Simulation summary

At the r²SCAN ΔSCF on r²SCAN+rVV10 geometries level, an F atom (bonded to Al of the surface; one of 3 alike) of reacted SF6 (split into F3S (with no bond to the surface) and 3 × F (on Al)) on uncovered (111) face of aluminum (coverage 0.91 per nm²) (remark: its lab check passed, but had no case like this; other products may be lower) shows a F 1s binding energy (referenced to the Fermi level, calibrated to one measured line) of 683.87 eV.